{"compound": "Li3Ta2NbCo3Al3", "space_group": "Imm2", "method": "r2SCAN+rVV10", "ΔE_mix vs. F-43m LiTaCoAl and F-43m LiNbCoAl [meV per atom]": -0.241}